Calculated properties

Within r²SCAN, rhombohedral NbTaLiKO$_{6}$ (space group R3, no. 146) is found to have a ΔH$_{f}$ of -2.80 eV atom⁻¹. Within MACE-MPA-0 (machine-learned potential), orthorhombic NiMgF$_{4}$ (space group Cmmm, no. 65) (remark: without LO-TO splitting) is found to have a maximum zone-center phonon frequency (no LO-TO splitting) of 501 cm⁻¹. Within DFT-LDA, a freestanding sheet of monoclinic ordered Sn$_{0.5}$Ge$_{0.5}$Se (space group P2$_{1}$/m, no. 11) (2 ML) is found to have a CBM depth below vacuum of 4.35 eV. tetragonal ordered ZnSe$_{0.5}$Te$_{0.5}$ (space group P$\bar{4}$m2, no. 115) was studied in DFT-LDA, where its c$_{44}$ equals 37.67 GPa, its Poisson's ratio (Hill) equals 0.304, its longitudinal sound velocity v$_{l}$ (polycrystalline) equals 4.157 km/s, its transverse acoustic velocity v$_{T}$ in polycrystalline form equals 2.206 km/s and its Debye temperature (elastic) equals 253.8 K. Within GGA-PBEsol, a neutral N self-interstitial (N$_{i}$) in phenacite-type germanium nitride (28-atom supercell) (remark: doubtful) is found to have a max. atomic spin moment m$_{s}$ of 0.276 Bohr magnetons. A (110) slab of tetragonal IrRu (space group P4/mmm, no. 123) (film thickness 7.6 Å) was studied in GGA-PBEsol, where its average DOS within approximately ±0.2 eV of the Fermi level equals 1.222 states/eV per atom. The (100) surface of Ti2SiGe3 (space group C2) (4.3 Å film) was studied in GGA-PBE, where its average nearest-neighbor distance ⟨d$_{NN}$⟩ equals 2.577 Å, its film thickness t from the outermost nuclear positions equals 3.026 Å and its shortest interatomic distance equals 2.565 Å. A freestanding sheet of trigonal MoSeTe (space group P$\bar{3}$m1, no. 164) (2 ML) was studied in HSE06@PBE, where its calculated E$_{g}$ (direct) equals 1.860 eV.